Q: What does MS-B86bl give for SnPb3CGe3 (space group P3m1, No. 156)?
A: The mean density of states in a window of roughly ±0.2 eV centred on E_F is 0.265 states/eV per atom.

Q: What does r²SCAN+D4+SOC give for RbCuSeTe2 (space group C2/c) (remark: doubtful: it includes the strain energy of another functional's geometry)?
A: The heat of formation is -0.42 eV per atom.

Q: What does r2SCAN give for K2TlTaSe4 (space group I-42m)?
A: The volume per atom is 32.2 A^3/atom.

Task: estimate the PBEsol result for MgCd4Se2Te3 (space group I-4m2, No. 119).
Answer: volume per atom 31.2 A^3/atom

Q: What does PBEsol give for YRu2GeAs (space group I4mm, No. 107)?
A: The bulk elastic modulus is 156 GPa.

Q: What does optB86b-vdW give for InAl3N3Sb (space group Pm, No. 6) (remark: doubtful: it includes the strain energy of another functional's geometry)?
A: The heat of formation is -0.58 eV per atom.

Task: estimate the PBEsol result for Sc2PSe (space group P4/mmm) (on the lattice of Sc2AsSe).
Answer: intrinsic resistivity at 300 K 20.4 μΩ·cm

Q: What does PBEsol give for CsRb3TeSe (space group I212121, No. 24)?
A: The heat of formation is -1.03 eV per atom.

Task: estimate the HSE06 result for Au2CdSiTe4 (space group I-42m).
Answer: average electron effective mass 0.04 m_e

Task: estimate the PBEsol result for KNa2BN2 (space group I4/mmm, No. 139) (remark: without LO-TO splitting).
Answer: ω_max(Γ) 1667 1/cm

Task: estimate the r2SCAN result for La2NiZn (space group Amm2) (+1.5% biaxial strain in the (001) plane).
Answer: mean density of states in a window of roughly ±0.2 eV centred on E_F 0.901 states/eV per atom, average v_F 2.469 10⁵ m/s, ΔE vs. the undeformed cell 2.068 meV per atom and half-trace of the in-plane stress tensor (compression negative) 0.847 GPa

Task: estimate the rMS-RPBEl result for CaCdH2O2F2 (space group Pm, No. 6).
Answer: heat of formation -1.91 eV per atom

Task: estimate the r2SCAN result for rutile SnO2 (ε_biax = -0.75% in the (100) plane).
Answer: ΔE vs. the undeformed cell 1.361 meV per atom and half-trace of the in-plane stress tensor (compression negative) -2.184 GPa

Q: What does rVV10 give for SnTi2Se6 (space group R-3, No. 148)?
A: The mean density of states in a window of roughly ±0.4 eV centred on E_F is 0.449 states/eV per atom, the shear modulus (VRH average) is 13.38 GPa, the isotropic Young's modulus in the Voigt–Reuss–Hill (VRH) scheme is 35.89 GPa, the elastic stiffness c11 is 76.74 GPa, the elastic stiffness c12 is 39.19 GPa and the elastic stiffness c13 is 24.01 GPa.

Q: What does r²SCAN+SOC give for CsZn4Bi3 (space group P4/mmm, No. 123)?
A: The calculated electronic band gap is 0.00 eV.

Q: What does r2SCAN give for TiNbAl2 (space group P4/mmm, No. 123)?
A: The ρλ figure of merit for basal-plane transport is 11.22 10⁻¹⁶ Ω m² and the ρλ product along [001] is 9.503 10⁻¹⁶ Ω m².